| compound | system | theory | remark | result |
|---|---|---|---|---|
| amorphous Ga-Zn mixed oxide with a molar Ga-to-Zn ratio of 2:1 | Zn atom (bonded to 6 O at 1.96 to 2.47 Å), defect-free, quenched sample 5 | r²SCAN | such values missed their lab check; a learned potential made the glass | quadrupole coupling C_Q of ⁶⁷Zn -22.7 MHz; field-gradient asymmetry η 0.36 |
| amorphous In-Zn mixed oxide with a molar In-to-Zn ratio of 1:3 | Zn atom (bonded to 4 O; 2.83 Å from the defect) at an O vacancy with one H 2.5 Å away (charge -1; as H on metal; the missing O was bonded to 1 In and 3 Zn; the metals nearest to the vacant site are Zn at 1.5 Å, Zn at 1.7 Å, In at 2.1 Å, Zn at 2.1 Å and Zn at 3.1 Å) | HSE06 on r²SCAN geometries | such values missed their lab check; a learned potential made the glass; it may ionize in a larger cell; metals trap two of the electrons, and in HSE06 such forms are almost never as stable as charge +1 | quadrupole coupling C_Q of ⁶⁷Zn 22.4 MHz |
| a-InGaZnO (In:Ga:Zn = 1:3:6) | Zn atom (bonded to 3 O and 1 H; to 3 O without the defect; 1.70 Å from the defect) at interstitial H (charge -1; as H on metal; nearest metals Zn at 1.6 Å, Zn at 1.7 Å, Zn at 2.9 Å, Zn at 3.1 Å and Zn at 3.2 Å) | r²SCAN | such values missed their lab check; a learned potential made the glass; usually not the lowest form at this charge; includes a lasting rearrangement of the glass | quadrupole coupling C_Q of ⁶⁷Zn -19.7 MHz; field-gradient asymmetry η 0.23 |
| amorphous In-Zn oxide (In:Zn = 1:5) | Zn atom (bonded to 4 O; 3.40 Å from the defect) at an O vacancy holding one H (charge +1; as H on metal; the missing O was bonded to 4 Zn; nearest metals Zn at 1.9 Å, Zn at 2.0 Å, Zn at 2.2 Å, Zn at 2.3 Å and Zn at 2.7 Å) | r²SCAN | such values missed their lab check; a learned potential made the glass; the sign means little, as η is near 1 | quadrupole coupling C_Q of ⁶⁷Zn 21.6 MHz; field-gradient asymmetry η 1 |
| amorphous Ga-Zn mixed oxide with a molar Ga-to-Zn ratio of 1:2 | Zn atom (neighbours O at 1.89, 1.92, 2.01 and 2.04 Å; nearest metal Zn at 3.01 Å; 2.33 Å from the defect) at interstitial H (charge +1; as a hydroxyl; nearest metals Zn at 2.3 Å, Zn at 2.4 Å, Ga at 2.5 Å, Zn at 2.5 Å and Zn at 2.5 Å) | HSE06 on r²SCAN geometries | such values missed their lab check; a learned potential made the glass | quadrupole coupling C_Q of ⁶⁷Zn -21.2 MHz; field-gradient asymmetry η 0.53 |
| amorphous Ga-Zn mixed oxide with a molar Ga-to-Zn ratio of 1:5 | Zn atom (bonded to 4 O; 3.06 Å from the defect) at an O vacancy holding two H (charge +2; as one H on metal and a hydroxyl; the missing O was bonded to 4 Zn; nearest metals Zn at 1.9 Å, Zn at 1.9 Å, Zn at 2.3 Å, Zn at 2.9 Å and Zn at 3.1 Å) | r²SCAN | such values missed their lab check; a learned potential made the glass | quadrupole coupling C_Q of ⁶⁷Zn 18.3 MHz; field-gradient asymmetry η 0.71 |
| amorphous In-Ga-Zn oxide (In:Ga:Zn = 1:2:1) | Zn atom (bonded to 4 O; 3.12 Å from the defect) at an O vacancy holding two H (charge +2; as one H on metal and a hydroxyl; the missing O was bonded to 2 Ga and 1 Zn; nearest metals Ga at 1.7 Å, Zn at 2.1 Å, Ga at 2.9 Å, Ga at 3.1 Å and Zn at 3.3 Å) | LAK on r²SCAN geometries | such values missed their lab check; a learned potential made the glass; includes a lasting rearrangement of the glass | quadrupole coupling C_Q of ⁶⁷Zn 44.5 MHz |
| a-InGaZnO (In:Ga:Zn = 1:1:2) | Zn atom (bonded to 4 O; 3.86 Å from the defect) at an O vacancy (charge +2; the missing O was bonded to 1 Ga and 3 Zn; nearest metals Zn at 2.1 Å, Zn at 2.3 Å, Ga at 2.9 Å, Zn at 2.9 Å and Zn at 3.4 Å) | r²SCAN | such values missed their lab check; a learned potential made the glass | quadrupole coupling C_Q of ⁶⁷Zn 34.0 MHz; field-gradient asymmetry η 0.35 |
| amorphous Ga-Zn mixed oxide with a molar Ga-to-Zn ratio of 1:1 | Zn atom (bonded to 3 O; to 4 O without the defect; 2.56 Å from the defect) at an O vacancy holding one H (charge -1; as H on metal; the missing O was bonded to 1 Ga and 3 Zn; nearest metals Ga at 1.8 Å, Zn at 2.6 Å, Zn at 2.6 Å, Zn at 2.7 Å and Ga at 2.8 Å) | LAK on r²SCAN geometries | such values missed their lab check; a learned potential made the glass; metals trap two of the electrons; includes a lasting rearrangement of the glass; the sign means little, as η is near 1 | quadrupole coupling C_Q of ⁶⁷Zn -19.1 MHz |
| amorphous In-Zn mixed oxide with a molar In-to-Zn ratio of 1:2 | Zn atom (bonded to 4 O; to 5 O without the defect; 3.47 Å from the defect) at interstitial H (charge -1; as a hydroxyl; nearest metals Zn at 2.2 Å, Zn at 2.2 Å, Zn at 2.6 Å, In at 2.7 Å and In at 2.9 Å) | HSE06 on r²SCAN geometries | such values missed their lab check; a learned potential made the glass; it may ionize in a larger cell; metals trap two of the electrons, and in HSE06 such forms are almost never as stable as charge +1 | quadrupole coupling C_Q of ⁶⁷Zn 15.4 MHz |
| amorphous In-Ga-Zn oxide (In:Ga:Zn = 2:1:3) | Zn atom (bonded to 4 O; to 5 O without the defect; 3.06 Å from the defect) at an O vacancy (charge 0; the missing O was bonded to 2 In and 2 Zn; nearest metals In at 1.3 Å, Zn at 2.1 Å, In at 2.4 Å, Zn at 3.1 Å and Zn at 3.1 Å) | LAK on r²SCAN geometries | such values missed their lab check; a learned potential made the glass | quadrupole coupling C_Q of ⁶⁷Zn -15.8 MHz |
| amorphous In-Ga-Zn oxide (In:Ga:Zn = 3:2:1) | Zn atom (bonded to 5 O; 3.92 Å from the defect) at an O vacancy (charge 0; the missing O was bonded to 1 In, 2 Ga and 1 Zn; nearest metals Ga at 1.8 Å, In at 1.8 Å, Zn at 2.5 Å, Ga at 2.5 Å and Ga at 3.5 Å) | r²SCAN | such values missed their lab check; a learned potential made the glass | quadrupole coupling C_Q of ⁶⁷Zn 11.0 MHz; field-gradient asymmetry η 0.82 |
| amorphous In-Zn mixed oxide with a molar In-to-Zn ratio of 1:1 | Zn atom (bonded to 3 O and 1 H; to 4 O without the defect; 1.78 Å from the defect) at an O vacancy with one H 2.2 Å away (charge -1; as H on metal; the missing O was bonded to 2 In and 1 Zn; the metals nearest to the vacant site are In at 1.6 Å, In at 1.8 Å, Zn at 2.3 Å, In at 3.2 Å and In at 3.3 Å) | HSE06 on r²SCAN geometries | such values missed their lab check; a learned potential made the glass; the structure isn't a minimum in HSE06; it may ionize in a larger cell; metals trap two of the electrons, and in HSE06 such forms are almost never as stable as charge +1 | quadrupole coupling C_Q of ⁶⁷Zn 30.6 MHz |
| amorphous In-Zn mixed oxide with a molar In-to-Zn ratio of 2:1 | Zn atom (bonded to 4 O; 3.76 Å from the defect) at interstitial H (charge -1; as H on metal; nearest metals In at 1.8 Å, In at 1.9 Å, Zn at 2.9 Å, In at 3.0 Å and In at 3.2 Å) | HSE06 on r²SCAN geometries | such values missed their lab check; a learned potential made the glass; usually not the lowest form at this charge | quadrupole coupling C_Q of ⁶⁷Zn 19.2 MHz |
| a-InGaZnO (In:Ga:Zn = 2:3:1) | Zn atom (bonded to 5 O; 2.96 Å from the defect) at interstitial H (charge +1; as a hydroxyl; nearest metals Ga at 2.3 Å, Ga at 2.5 Å, Ga at 2.5 Å, Ga at 2.9 Å and Zn at 3.0 Å) | LAK on r²SCAN geometries | such values missed their lab check; a learned potential made the glass; includes a lasting rearrangement of the glass | quadrupole coupling C_Q of ⁶⁷Zn -23.0 MHz |
| amorphous Ga-Zn mixed oxide with a molar Ga-to-Zn ratio of 5:1 | Zn atom (bonded to 4 O and 1 H; to 5 O without the defect; 2.23 Å from the defect) at interstitial H (charge -1; as H on metal; nearest metals Ga at 1.6 Å, Zn at 2.2 Å, Zn at 2.8 Å, Ga at 2.9 Å and Ga at 3.0 Å) | HSE06 on r²SCAN geometries | such values missed their lab check; a learned potential made the glass; usually not the lowest form at this charge | quadrupole coupling C_Q of ⁶⁷Zn -28.1 MHz |
| a-InGaZnO (In:Ga:Zn = 10:1:1) | Zn atom (bonded to 5 O; 3.84 Å from the defect) at an O vacancy (charge 0; the missing O was bonded to 3 In and 1 Ga; nearest metals Ga at 1.7 Å, In at 1.9 Å, In at 2.4 Å, In at 2.9 Å and In at 3.5 Å) | r²SCAN | such values missed their lab check; a learned potential made the glass | quadrupole coupling C_Q of ⁶⁷Zn 15.3 MHz; field-gradient asymmetry η 0.26 |
| a-InGaZnO (In:Ga:Zn = 3:1:1) | Zn atom (bonded to 4 O; 3.75 Å from the defect) at interstitial H (charge -1; as a hydroxyl; nearest metals In at 2.3 Å, Zn at 2.3 Å, Zn at 2.6 Å, In at 2.7 Å and In at 2.8 Å) | HSE06 on r²SCAN geometries | such values missed their lab check; a learned potential made the glass; it may ionize in a larger cell; metals trap two of the electrons, and in HSE06 such forms are almost never as stable as charge +1 | quadrupole coupling C_Q of ⁶⁷Zn -18.6 MHz |
| amorphous In-Ga-Zn oxide (In:Ga:Zn = 1:1:4) | Zn atom (bonded to 4 O at 1.88 to 1.99 Å), defect-free, quenched sample 6 | HSE06 on r²SCAN geometries | such values missed their lab check; a learned potential made the glass | quadrupole coupling C_Q of ⁶⁷Zn -17.5 MHz |